First-principles data

## Cu-for-Ni substitution at the NiAl(110)‖bcc-Ta(110) coincidence interface, one solute atom per 0.70 nm², matched at 2:3 surface cells, rotated by 0°, Ta strained by 0.1% and 0.1%
GGA-PBEsol results
remark: not checked against measurements; an idealized interface, with no sites tried inside the Ta
min E_seg vs. substitutional solute in bulk NiAl (E_seg < 0: segregation favored): -0.08 eV

## Cu substituting for Al at the Σ5 (210)[001] symmetric tilt grain boundary in CsCl-type NiAl, substituting for Al 3.5 Å from the boundary plane, one solute atom per 0.73 nm²
r²SCAN results
remark: not checked against measurements
energy change on moving the solute from a substitutional site in bulk NiAl to the segregation site: 0.01 eV

## Mg_Ni at the NiAl(110)/α-quartz SiO2(0001) coincidence interface with O-terminated SiO2, substituting for Ni 1.1 Å from the interface plane, one solute atom per 1.74 nm², matched at 15:8 surface cells, rotated by 30°, SiO2 strained by 2.9% and 0.8%
r²SCAN results
remark: not checked against measurements; an idealized interface, with no sites tried inside the SiO2; the partner has distorted
energy change on moving the solute from a substitutional site in bulk NiAl to the segregation site: -2.74 eV

## Mn-for-Al substitution at the CSL interface of NiAl(110) and WC-type TaN(0001) (Ta-terminated), one solute atom per 1.51 nm², matched at 13:20 surface cells, rotated by 16.1°, TaN strained by 1.5% and -0.6%
r²SCAN results
remark: not checked against measurements; an idealized interface, with no sites tried inside the TaN
min E_seg vs. substitutional solute in bulk NiAl (E_seg < 0: segregation favored): -0.26 eV

## Ni substituting for Al at the coincidence interface of NiAl(110) with N-terminated wurtzite AlN(000-1), one antisite atom per 0.93 nm², matched at 8:11 surface cells, rotated by 12.4°, AlN strained by 3.7% and -2.7%
r²SCAN results
remark: not checked against measurements; an idealized interface, with no sites tried inside the AlN
min E_seg vs. substitutional solute in bulk NiAl (E_seg < 0: segregation favored): -0.46 eV

## Ti replacing Al at the coincidence interface between NiAl(110) and Ru(0001), substituting for Al 3.1 Å from the interface plane, one solute atom per 0.93 nm², matched at 8:15 surface cells, rotated by 30°, Ru strained by -0.2% and -2.2%
r²SCAN results
remark: not checked against measurements; an idealized interface, with no sites tried inside the Ru
energy change on moving the solute from a substitutional site in bulk NiAl to the segregation site: -0.10 eV